crystal, symmetry, case, method, heat of formation [eV atom⁻¹], lab value
NbRe4V3, I4/mmm, -, r²SCAN, -0.37, -
AuNTi2, P4/nmm, -, r²SCAN, -1.17, -
HgCdBe2Te4, I-4, -, r²SCAN, -0.40, -
B8Hf3Pb2Zr2, P-6m2, -, r²SCAN, -0.85, -
Ga2S5Zn2, P1, -, HSEsol, -0.87, -
Br3Sb, R-3, -, r2SCAN+rVV10, -0.65, "Br3Sb (phase not stated): formation enthalpy = -62.1 kcal/mol, or -0.673 eV/atom (298 K)"
K4Ti9Sb6Te6, Pm, -, r2SCAN+rVV10, -0.74, -
Co5Mn2Si12, I4/mmm, -, r²SCAN, -0.34, -
AsGe23O72Si11Tl, P1, -, r²SCAN, -2.06, -
Cu7K40O16PSe8, Fmm2, -, r²SCAN, -1.26, -
Bi2Ca7S10, C2/m, non-spin-polarized, r2SCAN+rVV10, -1.88, -
Mo6NbS8, P1, -, r²SCAN, -0.82, -